DFT results

According to r2SCAN+rVV10, Cl substituting for Si at the coincidence interface of B20 CoSi(001) with two sheets of graphene (most stable site, one solute atom per 0.77 nm², matched at 4:15 surface cells, rotated by 15°, graphene strained by 0.8% and -3%) (remark: an idealized interface, with no sites tried inside the graphene; r2SCAN probably overstates its magnetism; may not be fully relaxed; the host has moments that may be an artifact; the interface was relaxed in a higher electronic state) has a shortest Cl-Co distance from the solute of 2.15 Å, a shortest Cl-C distance from the solute of 2.74 Å, a Bader charge of the Cl solute of -0.56 e, a Hirshfeld magnetic moment of the Cl solute of 0.02 μB and a Voronoi volume of the Cl solute of 18.2 Å³.